DFT results

cubic U-In compound UIn3 [Pm-3m, #221] | r²SCAN | magnetic moment: 0.00 μB/atom
orthorhombic strontium vanadium oxide (SrV3O7) [Pmmn, #59] | r2SCANh | formation energy: -2.92 eV/atom
orthorhombic zinc molybdenum oxide (Zn3Mo2O9) [Cmcm, #63], no spin | r²SCAN | formation energy: -1.92 eV/atom
orthorhombic titanium tantalum boride (Ti2Ta3B6) [Cmmm, #65] | r²SCAN | calculated band gap: 0.00 eV
(NH4)4(CO3)(HCO3)2·H2O [Fmm2] | r2SCAN+rVV10 | shear modulus: 8 GPa | Young's modulus: 24 GPa
V6FeNi [Pm-3] | r²SCAN | formation energy: -0.13 eV/atom
tetragonal KN3 | AFQMC on cohesion (with the RPA's size correction) | cohesive energy by AFQMC: 3.951 eV per atom | share of the cohesive energy that comes from correlation: 61 %
orthorhombic hafnium selenide (Hf3Se) [Cmcm, #63], (130) face | r²SCAN | work function: 3.85 eV